DFT results

Compound, Space group, Theory, Electron effective mass [m_e]
Cs2Pb2Cl5F, Amm2, PBE, 0.32
Ba2HfZrS6, P21/c, PBEsol, 0.27
CdMgZn3O5, Cm, PBE, 0.16
Na2AlGaF8, Amm2, PBEsol, 0.61